## RuNiPtTi (F-43m, No. 216)
DFT-r2SCAN results
remark: doubtful
ΔH$_f$: -0.3 eV per atom

## Ag9Cu (Pmmm)
rev-vdW-DF2 results
remark: doubtful: it includes the strain energy of another functional's geometry
ΔH$_f$: 0.0 eV per atom

## NiGa$_4$ (P3$_1$21, No. 152)
DFT-HSE06 results
ΔH$_f$: -0.2 eV per atom

## TaSiC$_2$ (Pmm2, No. 25)
TPSS results
ΔH$_f$: 0.4 eV per atom

## MoSn2S6 (P-31m)
MS2 results
remark: doubtful: it includes the strain energy of another functional's geometry
ΔH$_f$: -0.5 eV per atom

## HgAl$_4$P$_4$Te (R3m, No. 160)
MS0 results
ΔH$_f$: -0.6 eV per atom

## CdHg$_2$Zn$_2$Se$_5$ (R3m, No. 160)
DFT-r2SCAN results
ΔH$_f$: -0.6 eV per atom

## HfPtGe (P-62m, No. 189)
DFT-r2SCAN results
ΔH$_f$: -0.9 eV per atom